DFT results

Si₂Ge≡Ge• centre near the SiO$_2$/relaxed Si$_{0.5}$Ge$_{0.5}$(001) interface, 0.9 Å into the Si0.5Ge0.5 from interface 1, total charge 0, reaction: Ge• + HF → Ge-F + H; DFT-r2SCAN (remark: one path at one site in one model; the released atom ends up bonded, not free; not checked against measurements); forward barrier 1.21 eV